Within r²SCAN+rVV10, the reaction H2O → OH* + H* (dissociative adsorption) on bare HfO2(-111) in the monoclinic phase (1.31 nm² surface cell) is found to have a TS bond length of the new H-O bond of 1.26 Å, a TS bond length of the new O-Hf bond of 2.18 Å, a TS bond length of the scissile H-O bond of 1.21 Å and a saddle-point imaginary-mode frequency (lower bound) of 691 cm⁻¹.